{"compound": "surface-hydroxylated α-Al₂O₃(0001) with 15.3 OH_br per nm²", "system": "etch step *Al + *OH + HF(g) + H2O(g) → *Al-F + H2O(g) + H2O(g) (HF turning OH into H2O, with H2O as the proton's relay), 1.37 nm² cell", "method": "HSE06-D3(BJ)//r2SCAN+rVV10", "remark": "not checked against measurements", "combined adsorption energy of the two reactant molecules before reaction (negative = exothermic) [eV]": -1.30, "most favorable ΔEr among the sites examined, with reactants and products both at infinite separation [eV]": -0.66}
{"compound": "α-cristobalite SiO₂(101) surface with 4.9 single silanols/nm²", "system": "etch step (*O)SiF2(CH3) + HF(g) + H2O(g) → *OH + H2O(g) + SiF3(CH3)(g) (HF breaking the last Si-O back bond, with H2O as the proton's relay), 1.63 nm² cell", "method": "r2SCAN+rVV10", "remark": "not checked against measurements", "combined adsorption energy E_ads of both molecules in the pre-reaction complex (negative if favourable) [eV]": -1.44, "E_rxn (non-interacting products minus non-interacting reactants) [eV]": -0.04, "final-state energy relative to the separated reactants (products still adsorbed) [eV]": -1.14, "product desorption energy (total for both gas molecules) [eV]": 1.10}
{"compound": "amorphous Si₃N₄ slab bearing 4.3 NH₂ and 4.3 NH per square nanometer of surface", "system": "etch step (*N)2Si(OH)2 + H2O(g) + H2O(g) → (*N)Si(OH)3 + *NH + H2O(g) (H2O breaking the Si-N back bond, with a second H2O as the proton's relay; once the site has reacted with 1 H2O), at the Si that starts bonded to O at 1.65, O at 1.66, N at 1.74 and N at 1.74 Å, whose 1.74 Å bond breaks, 1.16 nm² cell", "method": "r2SCAN+rVV10", "remark": "not checked against measurements; one patch of a glass that a learned potential made; one site of one small amorphous model; the surface is metastable, as it has a lower form", "combined adsorption energy E_ads of both molecules in the pre-reaction complex (negative if favourable) [eV]": -1.21, "rxn energy (sep. reactants → sep. products, best site found) [eV]": -1.45}
{"compound": "Ge(111), with one H on each top Ge atom", "system": "etch step (*Ge)GeHCl2 + HF(g) + H2O(g) → *GeH + GeHCl2F(g) + H2O(g) (HF breaking the last Ge-Ge back bond, with H2O as the proton's relay), 1.25 nm² cell", "method": "r2SCAN+rVV10", "remark": "not checked against measurements", "combined adsorption energy E_ads of both molecules in the pre-reaction complex (negative if favourable) [eV]": -0.89, "E_rxn (non-interacting products minus non-interacting reactants) [eV]": 0.21, "final-state energy relative to the separated reactants (products still adsorbed) [eV]": -0.27, "product desorption energy (total for both gas molecules) [eV]": 0.49}
{"compound": "(111)-oriented silicon in which every top surface atom carries one H atom", "system": "etch step (*Si)GeCl3 + HF(g) + H2O(g) → *SiH + GeCl3F(g) + H2O(g) (HF breaking the last Ge-Si back bond, with H2O as the proton's relay), 1.15 nm² cell", "method": "HSE06-D3(BJ)//r2SCAN+rVV10 with a ωB97M-V cluster correction", "remark": "not checked against measurements", "combined adsorption energy E_ads of both molecules in the pre-reaction complex (negative if favourable) [eV]": -0.74, "E_rxn (non-interacting products minus non-interacting reactants) [eV]": 0.41, "final-state energy relative to the separated reactants (products still adsorbed) [eV]": -0.14, "product desorption energy (total for both gas molecules) [eV]": 0.55}